DFT (r2SCAN) run on Ba2ScZn3Sn4 in P-4m2 finished: average interband ε₂ between 800 and 2500 nm = 19
DFT (r2SCAN) run on FePd6Cu in P4/mmm finished: average interband ε₂ between 800 and 2500 nm = 45
r2SCAN+rVV10 run on La3BiNTe in P2_1/m finished: average interband ε₂ between 800 and 2500 nm = 5.7
DFT (r2SCAN) run on Ba3Zn2In3 in Cmcm finished: average interband ε₂ between 800 and 2500 nm = 25
DFT (r2SCAN) run on Rh4Zn3Si in I4/mmm finished: average interband ε₂ between 800 and 2500 nm = 15
DFT (r2SCAN) run on SrWNiP2 in I-4m2 finished: average interband ε₂ between 800 and 2500 nm = 18
DFT (r2SCAN) run on BaMgSn2 in Pnma finished: average interband ε₂ between 800 and 2500 nm = 17
DFT (r2SCAN) run on Zr3Pd2PtGa3 in P-6 finished: average interband ε₂ between 800 and 2500 nm = 29
DFT (r2SCAN) run on Ca4Zn3Ga in R-3m finished: average interband ε₂ between 800 and 2500 nm = 11
DFT (r2SCAN) run on Mg2ZrRh4Ga in P4/mmm finished: average interband ε₂ between 800 and 2500 nm = 27
DFT (r2SCAN) run on ordered Ta2In0.5Al0.5C in P-6m2 finished: average interband ε₂ between 800 and 2500 nm = 23
DFT (r2SCAN) run on Nb6NiGa2 in P-62m finished: average interband ε₂ between 800 and 2500 nm = 46
DFT (r2SCAN) run on ZrCuSn in P6_3/mmc finished: average interband ε₂ between 800 and 2500 nm = 27
DFT (r2SCAN) run on RhPdPt in P3m1 finished: average interband ε₂ between 800 and 2500 nm = 70
DFT (r2SCAN) run on Sc3Hf4Zr in Pmm2 finished: average interband ε₂ between 800 and 2500 nm = 30
DFT (r2SCAN) run on TiRhPtCu in Pmmm finished: average interband ε₂ between 800 and 2500 nm = 25
DFT (r2SCAN) run on NiPt4Zn5 in P4/mmm finished: average interband ε₂ between 800 and 2500 nm = 20
DFT (r2SCAN) run on LaPt2In in Amm2 finished: average interband ε₂ between 800 and 2500 nm = 29
DFT (r2SCAN) run on La2Rh2In3 in C2/m finished: average interband ε₂ between 800 and 2500 nm = 32
DFT (r2SCAN) run on Ca3Au2As in P-3m1 finished: average interband ε₂ between 800 and 2500 nm = 19
DFT (r2SCAN) run on Ni3Rh2 in Immm finished: average interband ε₂ between 800 and 2500 nm = 58
r2SCAN+rVV10 run on Sc6BiSb2Te3 in C2/m finished: average interband ε₂ between 800 and 2500 nm = 6.0
DFT (r2SCAN) run on Hf4CuZn in P4/mmm finished: average interband ε₂ between 800 and 2500 nm = 32
DFT (r2SCAN) run on Y3Ga4Al2 in C2/m finished: average interband ε₂ between 800 and 2500 nm = 13
DFT (r2SCAN) run on V2RhGa in I4/mmm finished: average interband ε₂ between 800 and 2500 nm = 42
DFT (r2SCAN) run on Ta5Ga2Ge in I4/mcm finished: average interband ε₂ between 800 and 2500 nm = 32
DFT (r2SCAN) run on YRuPtSi2 in I-4m2 finished: average interband ε₂ between 800 and 2500 nm = 26
DFT (r2SCAN) run on Ti2RuCu in P4/mmm finished: average interband ε₂ between 800 and 2500 nm = 29
DFT (r2SCAN) run on LaOs4B4 in P4_2/n finished: average interband ε₂ between 800 and 2500 nm = 17
DFT (r2SCAN) run on Sr2Pd6ZnB in R-3m finished: average interband ε₂ between 800 and 2500 nm = 19
DFT (r2SCAN) run on Pd3Ag4Bi in I4/mmm finished: average interband ε₂ between 800 and 2500 nm = 42
DFT (r2SCAN) run on Ta2MoMn in Pmma finished: average interband ε₂ between 800 and 2500 nm = 31